Calculated properties

1. CrB-type calcium monosilicide, (001) slab, 9.7 Å thick: DFT (PBEsol) WF 3.46 eV